Simulation summary

With r2SCAN meta-GGA, we obtain for Sr2SbBr (R-3m) an enthalpy of formation of -1.71 eV per atom.

Calculations on BiLiTe₂ (I4₁/amd, tetragonal) with r2SCAN+rVV10 yield an enthalpy of formation of -0.56 eV per atom.